Simulation summary

Mo4NbTa2Ti [R-3m, rhombohedral]
functional: PBEsol
density of states within about 0.2 eV of the Fermi level: 0.923 states/eV per atom
shear modulus (Hill average): 62.08 GPa
Young's modulus (Hill average): 170.7 GPa
elastic constant C11: 304.3 GPa
elastic constant C12: 182.7 GPa
elastic constant C13: 193.1 GPa

Y2Ni3TlGe4 [P-4m2]
functional: PBEsol
density of states within about 0.4 eV of the Fermi level: 0.378 states/eV per atom